Computed values

compound; space group; system; method; remark; result
(001) face of silicon (2×1 structure, rest of the surface covered with H); -; "band of the C-Si stretch of SiH2 bonded to C and Cl (mixed with the skeletal bend at C bonded to four Si; one mode per cell) at the reacting site after the step SiH2Cl2(g) → SiH2Cl* + Cl* (at the two atoms of one dimer (bare Si and bare C)), cell area 2.4 nm²"; r2SCAN+rVV10; the product may have lower forms; "harmonic wavenumber 779 cm-1; harmonic wavenumber with D in place of H 784 cm-1"
hydroxylated (0001) surface of α-Al2O3 at a bridging OH coverage of 15.3 nm⁻²; -; "band of the C-H stretch of CH bonded to two C (the lower in wavenumber of 2 such; 2 modes per cell) at the reacting site after the step O-H* + Hf(MeCp)2Me(OMe) → O-Hf(MeCp)2(OMe)* + CH4, cell area 1.4 nm²"; rev-vdW-DF2; "such values missed their lab check in r2SCAN+rVV10; the product may have lower forms"; harmonic wavenumber (intensity-weighted mean) 3092 cm-1
bare C54-TiSi2(001); -; "surface Ti atom (bonded to 8 Si, and to Cl of the adsorbate; level with the adsorbate-free surface's top heavy atom; one of 3 alike) beside reacted SiCl4 (split into Cl3Si (on Si and Ti) and Cl (on Ti)), coverage 0.64 per nm²"; PBEsol ΔSCF on r2SCAN+rVV10 geometries; "its lab check passed, but had no case like this; the thin slab distorts; the surface is metastable, as it has a lower form; other products may be lower"; core-level Ti 2p3/2 binding-energy shift (relative to the substrate's own line) 0.49 eV
bare TiN(100); -; full inhibitor layer of hexanethiol (bound by HexSH → C6H13S* + ½ H2), 1.78 nm² cell, 5.6 molecules per nm²; r2SCAN+rVV10; -; "mean length of the S-Ti bonds to the surface 2.61 Å; mean Bader charge of a molecule's largest adsorbed fragment -0.52 e; change in the cell's dipole moment from the uninhibited surface (positive if its positive end points outward) -0.89 e Å"
Cu; Fm-3m; tantalum-vacancy complex (Ta_Cu–V_Cu), in the energetically most favorable arrangement on its migration route; RPBE; "a rival form or path lies close; the same calculation in PBEsol missed its lab check"; "lowest principal value of the elastic dipole (positive if it expands the crystal) -0.3 eV; middle principal value of the elastic dipole (positive if it expands the crystal) 2.1 eV; highest principal value of the elastic dipole (positive if it expands the crystal) 3.2 eV"
hafnon (HfSiO4); -; oxygen divacancy (V_O–V_O), charge +1, spin 1/2, about C2v symmetry, nucleus: Si with 2 O at 1.66 Å, with the most spin; r2SCAN on HSE06 geometries; -; net spin on the atom (in its Voronoi cell) 0.399 electrons
bare (110)-oriented tungsten surface; -; ordered monolayer of the alcohol C8H18O (R-OH → RO* + ½ H2, R = octyl), 3.54 molecules/nm², 1 per cell; rev-vdW-DF2; "this kind of calculation missed its lab check; such tilts were far too large"; tilt of the tails from the surface normal 53 degrees
exit-channel complex of the gas-phase RuCl4 + AlH3 → RuHCl3 + AlH2Cl ligand exchange; -; singlet spin state; ωB97X-D3(BJ); -; "Ru-Cl distance (bond that the reaction breaks) 4.17 Å; Ru-Cl Mayer bond order (bond that the reaction breaks) 0.00; Al-H distance (bond that the reaction breaks) 3.29 Å; Al-H Mayer bond order (bond that the reaction breaks) 0.00; Ru-H distance (bond that the reaction forms) 1.52 Å; Ru-H Mayer bond order (bond that the reaction forms) 0.83"
O-site vacancy in the amorphous phase of Ga2O3; -; Fermi level at the conduction band minimum (CBM), statistics over 32 possible electron trap sites; r2SCAN; "a learned potential made the glass; not checked against measurements"; "share of sites whose stable charge is 0 78 %; share of sites whose stable charge is +2 22 %"
unsupported (001) nanosheet comprising 6 cationic layers of orthorhombic Pca21-HfO2; -; P along [001], 1×2 supercell, 2 each of OH⁻ on the (+) polar surface and H⁺ on the (−) polar surface, Hf-site doping with 2 Al plus 1 O vacancy per 52 Å² supercell, Al in cation layer 1 counted from the (−) surface; PBEsol on r2SCAN+rVV10 geometries; "the same calculation in r2SCAN+rVV10 missed its lab check; the doped film is only metastable with the dopants in the middle"; segregation energy from the film's middle (negative if favorable) -0.956 eV per Al
3-layer MoSe2 slab with the stacking sequence AbA BcB AbA; -; stacking listed bottom to top, anions in uppercase, under an out-of-plane electric field D/ε0, positive pointing up, fixed atomic positions, step = top minus bottom vacuum potential, excluding the drop of the applied field itself; r2SCAN+rVV10; not checked against measurements; electrostatic potential step at 2 V/nm 3343.6 mV
amorphous In-Ga-Zn-O (In:Ga:Zn = 4:2:3); -; "interstitial H (charge 0; with a neutral H atom or a hole on O)"; r2SCAN; "not checked against measurements; a learned potential made the glass; such forms are almost never the stable ones; most sites ionize in HSE06"; "standard deviation of the whole ESR pattern from In, Ga and H hyperfine splittings (mean over 4 sites) 20.7 mT; standard deviation of the whole ESR pattern from In, Ga and H hyperfine splittings (lowest of 4 sites) 16.9 mT; standard deviation of the whole ESR pattern from In, Ga and H hyperfine splittings (highest of 4 sites) 25.8 mT; scatter (1σ) of the standard deviation of the whole ESR pattern from In, Ga and H hyperfine splittings (over 4 sites) 3.7 mT"
the gas-phase reaction Hf(tBu)(OMe)3 → HfH(OMe)3 + Me2C=CH2; -; -; r2SCAN-D4//PBE0-D3(BJ); not checked against measurements; activation enthalpy at 298 K (one step) 139.2 kJ/mol
As dangling bond (back-bonds to one As, one Ga and one In) near Al2O3 on In0.5Ga0.5As(001) with an As-terminated surface; -; 1.4 Å into the In0.5Ga0.5As from interface 2, the lower As-terminated (001) face of In0.5Ga0.5As against Al2O3, total charge 0, reaction: among the atoms of As• + HF, a step that breaks As-H and forms As-H; r2SCAN; "one path at one site in one model; a more direct path may be much lower; more than one step, with one saddle converged; not checked against measurements"; forward barrier 1.99 eV
a-Si3N4 slab terminated by NH2 (4.3 nm⁻²) and NH (4.3 nm⁻²); -; "reaction RuCpEt(CO)2 → RuC9H10O2* (in which the surface's Si-N bond parts; RuCpEt(CO)2 = dicarbonyl(cyclopentadienyl)(ethyl)ruthenium) at a full inhibitor layer of acetylacetone (enol) (bound by Hacac + NH2* → C5H7O2* + NH3; 3.4 per nm²), less one molecule per cell,, in-plane cell area 1.16 nm², pressure of the gas 10 Pa"; transition-state theory on HSE06-D3(BJ)//r2SCAN+rVV10; "not checked against measurements; its edge-sharing tetrahedra may be unusually reactive; one patch of a glass that a learned potential made; the product can fall back, so it assumes a further step that takes 1 s; the slab has a lower form; with estimated vibrations"; "log10 of the net rate per site in s⁻¹, ignoring competing reactions (150 °C) -26.7; log10 of the net rate per site in s⁻¹, ignoring competing reactions (250 °C) -24.6; log10 of the net rate per site in s⁻¹, ignoring competing reactions (350 °C) -23.1"
amorphous In-Ga-Zn-O (In:Ga:Zn = 3:1:1); -; O atom (neighbours Ga at 1.87 Å (which has 5 O), In at 2.18 Å (5 O), In at 2.25 Å (6 O), In at 2.30 Å (5 O)), melt-quench model no. 3, without defects, 1 eV smearing, energy calibration from the experimental ZnO peak position; r2SCAN with half a core hole; "not checked against measurements; a learned potential made the glass"; "peak cross-section of the O K-edge absorption (1st of 3 peaks) 1.10 Mb; peak cross-section of the O K-edge absorption (2nd of 3 peaks) 1.16 Mb; peak cross-section of the O K-edge absorption (3rd of 3 peaks) 0.40 Mb"
the gas-phase ion-pair formation e⁻ + Si(iPr)4 → Si(iPr)3⁺ + iPr⁻ + e⁻; -; -; PBE0-D3(BJ)//ωB97X-D3(BJ); not checked against measurements; thermochemical threshold energy at 0 K 9.55 eV
InGaZnO4 quenched into the amorphous state at 3 K ps⁻¹; -; "In atom (bonded to 5 O; to 6 O without the defect; 2.70 Å from the defect) at an O vacancy (charge +2; the missing O was bonded to 3 In; nearest metals In at 2.3 Å, In at 2.6 Å, In at 2.7 Å, Ga at 2.8 Å and Ga at 3.1 Å)"; HSE06 on r2SCAN geometries; "such values missed their lab check, which had only other elements; a learned potential made the glass"; quadrupole coupling C_Q of ¹¹⁵In -175 MHz
Mo substituting for Si at the asymmetric 60° grain boundary (-9 3 4)/(-5 -1 20) in C11b MoSi2; -; energetically preferred among the arrangements tried, N_antisite/A = 6.63 nm⁻²; PBEsol + Landauer transport; "the same calculation in r2SCAN missed its lab check on pure metals' clean boundaries; includes any change in the boundary's own structure; a lower structure may exist; sensitive to the cell, as the crystal has few channels"; specific resistance added to the clean boundary's 11.4 fΩ m²
the aqueous oxidation of the Si-Si bond of Si(SiH3)F2-SiH3 (a cluster model of silicon) by H2O2 with NH3; -; 3 further explicit waters, etchant at 1 mol/L, its parts already together, multistep oxidation; ωB97M-V/C-PCM//B3LYP-D4; this method missed its lab check; "Gibbs energy of the reactant complex relative to the separated reactants (25 °C) 20.7 kJ/mol; Gibbs energy of the first transition state relative to the separated reactants (Si-O forms and H transfer, 25 °C) 25.0 kJ/mol; Gibbs energy of the intermediate relative to the separated reactants (adduct, 25 °C) -6.4 kJ/mol; Gibbs energy of the second transition state relative to the separated reactants (Si-O forms, Si-Si breaks and O-O breaks, 25 °C) 28.1 kJ/mol; Gibbs energy of the product complex relative to the separated reactants (25 °C) -562.1 kJ/mol"
GaN(0001), with three Cl for every four top Ga atoms; -; reaction Ga* + Cl* + Hhfac(g) → Ga(hfac)* + HCl(g) at a top Ga atom (originally bonded to 3 N and 2 Cl), 1.05 nm² surface cell; rev-vdW-DF2//r2SCAN+rVV10; "not checked against measurements; the polar slab has an unscreened field"; reaction energy of the ligand's uptake 0.64 eV
hydroxyl-covered monoclinic ZrO2(-111) with a bridging OH density of 4.5 × 10¹⁴ cm⁻²; -; C atom (bonded to O and 2 C, and to O of the surface) of intact adsorbed hexafluoroacetylacetone (enol), surface coverage 0.75 nm⁻²; r2SCAN ΔSCF on r2SCAN+rVV10 geometries; "its lab check passed, but had no case like this; at best metastable, as a reacted form is lower; a bond of the surface opens"; core-level C 1s binding energy (from the vacuum level of the adsorbate-free surface, calibrated to one measured line) 293.47 eV
amorphous In-Ga-Zn oxide (In:Ga:Zn = 2:1:2); -; "O atom (bonded to 1 In, 1 Ga and 1 Zn; 2.56 Å from the defect) at an O vacancy (charge +2; the missing O was bonded to 2 In and 1 Zn; nearest metals In at 2.1 Å, In at 2.4 Å, Zn at 2.7 Å, Ga at 3.1 Å and Zn at 3.4 Å)"; r2SCAN; "such values missed their lab check; a learned potential made the glass; the sign means little, as η is near 1"; "quadrupole coupling C_Q of ¹⁷O 5.35 MHz; field-gradient asymmetry η 0.99"
cubic (zinc blende) GaN with 8.33% cation substitution by Be and 8.33% anion substitution by O; -; zero stress, one Ga44Be4N44O4 special quasirandom structure (SQS); r2SCAN; not checked against measurements; energy relative to the wurtzite phase 7.9 meV per formula unit